Simulation summary

## clean NiSi(010) (Pnma setting, b the shortest axis), In atom (bonded to 2 C, and to 2 Ni of the surface) of intact adsorbed InMe3, coverage 0.89 per nm²
PBEsol ΔSCF on r2SCAN+rVV10 geometries results
remark: not checked against measurements; the thin slab distorts; the surface is metastable, as it has a lower form; partly dissociated, with a bond stretched by over 18%; at best metastable, as a reacted form is lower
core-level In 3d5/2 binding-energy shift (relative to In bonded to 3 C in gaseous InMe3, after adding the adsorbate-free surface's work function): -1.96 eV

## single chlorine atom substituted into the copper lattice 1.8 Å beneath the (100) face
r2SCAN+rVV10 on rescaled rev-vdW-DF2 geometries results
remark: the same calculation in rev-vdW-DF2 missed its lab check on pure metals; metastable, as the impurity lies over 1 eV lower away from the site
substitution energy (Cl taken from gaseous HCl minus ½ H2, Cu returned to solid Cu): 2.47 eV
segregation energy (from the like site 5.4 Å deep, negative if this site is favored): 0.09 eV

## clean Si₀.₅Ge₀.₅(001)-(2×1) with a_in-plane = a_Si (ε = −2.0%), reaction SiH2Cl2(g) → SiHCl2* + H* (dissociative adsorption) at the two atoms of one dimer (bare Ge and bare Ge), 2.36 nm² cell
rev-vdW-DF2//r2SCAN+rVV10 results
remark: r2SCAN+rVV10 missed its lab check on barriers; one random arrangement of the alloy
activation barrier (from the adsorbed state): 0.66 eV
transition-state energy (relative to the separated reactants): 0.31 eV
reverse barrier: 1.62 eV
overall barrier (largest rise from any state to a later one): 0.66 eV

## F-terminated Si(111) with one F per top-layer Si atom, etch step (*Si)3Si• + CHF3(g) → (*Si)3SiF + CHF2(g) (the dangling bond taking F from CHF3), 1.15 nm² cell
rev-vdW-DF2//r2SCAN+rVV10 results
remark: not checked against measurements
adsorption energy before reaction (negative if bound): -0.18 eV
reaction energy (from the separated reactants to the separated products): -0.21 eV
reaction energy (from the separated reactants to the adsorbed products, before desorption): -0.33 eV
desorption energy of the gaseous product: 0.12 eV

## H-terminated GaN(0001̄), reaction In(CH3)3(g) + H* → In(CH3)2* + CH4(g) (exchange with a surface group; the molecule's C atom bonds to the surface group's H atom, and the rest of the molecule stays on the surface) at a surface N atom, H on three top atoms in four, 1.05 nm² cell
HSE06-D3(BJ)//r2SCAN+rVV10 results
remark: not checked against measurements
adsorption energy before reaction (negative if bound): -1.98 eV
reaction energy (from the separated reactants to the separated products): -1.39 eV
reaction energy (from the separated reactants to the adsorbed products, before desorption): -1.63 eV
desorption energy of the gaseous product: 0.24 eV

## hydroxylated m-ZrO₂(1̄11) with 4.5 × 10¹⁴ bridging OH/cm², reaction [C2H5O]* + HfCl4 → Cl* + [C2H5O]HfCl3* at a full inhibitor layer of ethanol (bound by EtOH + OH* → C2H5O* + H2O; 4.5 per nm²), 1.33 nm² cell
optB88-vdW//r2SCAN+rVV10 results
remark: not checked against measurements; in the adsorbed product the ligand only bridges to the surface; other bonds change too
reaction energy (from the separated reactants to the adsorbed products): -2.32 eV

## ruthenium (0001) bearing a complete H adlayer in the fcc positions, Hf atom (bonded to 4 N, and to 2 Ru of the surface) of intact adsorbed Hf(NMe2)4, coverage 0.99 per nm²
RPBE ΔSCF on r2SCAN+rVV10 geometries results
remark: its lab check passed, but had no case like this; partly dissociated, with a bond stretched by over 18%; its calibration, in a metal, may not carry over; a bond of the surface opens; less sure for a transition metal in a compound
core-level Hf 4f7/2 binding energy (from the Fermi level, calibrated to one measured line): 15.34 eV

## wurtzite aluminium nitride, C substituting for N, net spin 1 μB at charge 0 and 0 μB at charge -1
r2SCAN meta-GGA results
remark: this level is far from its measurements; from an extrapolated curve; such barriers missed their lab check, and real ones can be far lower
classical capture barrier from the configuration-coordinate curves (hole capture at charge -1): 0.13 eV

## bare W(110), reaction acetone → C3H5O* + H* (by C-H scission), 1.13 nm² cell
r2SCAN+rVV10 results
Bader charge of the reacting W atom at the transition state: 0.30 e
Bader charge of the reacting C atom at the transition state: -0.17 e
Bader charge of the reacting H atom at the transition state: -0.20 e

## tetragonal strontium titanium oxide (I4/mcm), vacancy on the Sr sublattice complexed with a vacancy on the O sublattice, charge +1, spin 1/2, on the O site with 4 Sr and 2 Ti at a mean 2.49 Å, about C1 symmetry, nucleus: O with 2 Ti at 1.87 to 1.94 Å and 3 Sr at 2.77 to 2.84 Å, 2.68 Å from the atom with the most spin
r2SCAN on HSE06 geometries results
remark: this charge is never the stable one; some of the distortion may be the host's own
quadrupole coupling eQVzz/h of ¹⁷O: -0.81 MHz
net spin on the atom (in its Voronoi cell): 0.019 electrons

## amorphous phase of In-Ga-Zn-O with 4:2:3 cation stoichiometry, O atom (bonded to 2 In and 2 Zn; 3.03 Å from the defect) at an O vacancy holding one H (charge +1; as H on metal; the missing O was bonded to 1 In, 1 Ga and 2 Zn; nearest metals Zn at 1.9 Å, Zn at 2.0 Å, Ga at 2.9 Å, Ga at 3.0 Å and In at 3.7 Å)
r2SCAN meta-GGA results
remark: not checked against measurements; a learned potential made the glass; includes a lasting rearrangement of the glass; without the cell's charged background, about 0.2 eV higher per unit of positive charge; with the core hole its sign may differ
initial-state O 1s binding-energy shift (relative to its element's mean in the defect-free film): 0.16 eV
initial-state O 1s binding-energy shift (relative to the same atom without the defect): -0.03 eV

## Pca2₁ ZrO₂ with 6.25% Ce on the cation sites, (111) film at 0% biaxial strain, one quasi-random Zr30Ce2O64 cell, uniform polarization reversal with oxygen crossing the cation planes, through Pbcm
r2SCAN+rVV10 results
volume per cation site (at the transition state): 33.77 Å³
calculated band gap (at the transition state): 2.41 eV

## adsorbed HNO₃ on hydroxylated alpha-Al₂O₃(0001), 15.3 bridging OH/nm², coverage 0.73 per nm², intact
r2SCAN+rVV10 results
deformation energy of the surface: 0.19 eV
deformation energy of the adsorbate: 0.60 eV
interaction energy of the deformed adsorbate and surface: -1.83 eV
nonlocal dispersion term of the adsorption energy: -0.17 eV
zero-point energy change on adsorption: -0.03 eV
highest harmonic wavenumber of the adsorbate: 1711 cm-1

## amorphous phase of In-Ga-Zn-O with 2:1:2 cation stoichiometry, In atom (neighbours O at 2.13, 2.17, 2.18, 2.21, 2.21 and 2.24 Å; nearest metal Zn at 2.96 Å; 4.85 Å from the defect) at an O vacancy (charge +1; the missing O was bonded to 1 In and 3 Zn; nearest metals In at 2.2 Å, Zn at 2.2 Å, Zn at 2.3 Å, Zn at 2.5 Å and Zn at 3.7 Å)
LAK on r2SCAN geometries results
remark: a learned potential made the glass; it may ionize in a larger cell; this form is never the stable one in HSE06
net s spin on the atom (in its PAW sphere): 0.004 electrons
net p spin on the atom (in its PAW sphere): 0.000 electrons
net d spin on the atom (in its PAW sphere): 0.000 electrons

## a-InGaZnO₄ cooled at a rate of 3 × 10¹² K/s, Ga atom (bonded to 4 O; 3.84 Å from the defect) at interstitial H (charge +1; as a hydroxyl; nearest metals Zn at 2.4 Å, In at 2.6 Å, In at 2.7 Å, In at 2.8 Å and In at 2.8 Å)
r2SCAN meta-GGA results
remark: not checked against measurements; a learned potential made the glass; without the cell's charged background, about 0.2 eV higher per unit of positive charge; with the core hole its sign may differ
initial-state Ga 1s binding-energy shift (relative to its element's mean in the defect-free film): -0.04 eV
initial-state Ga 1s binding-energy shift (relative to the same atom without the defect): 0.02 eV

## amorphous phase of In-Ga-Zn-O with 2:1:1 cation stoichiometry, O atom (bonded to 1 Ga and 2 Zn; 3.32 Å from the defect) at interstitial H (charge -1; as a hydroxyl; nearest metals Zn at 2.5 Å, Zn at 2.6 Å, In at 2.6 Å, In at 2.8 Å and Ga at 2.8 Å)
HSE06 on r2SCAN geometries results
remark: such values missed their lab check; a learned potential made the glass; metals trap two of the electrons, and in HSE06 such forms are almost never as stable as charge +1; includes a lasting rearrangement of the glass
quadrupole coupling C_Q of ¹⁷O: 4.14 MHz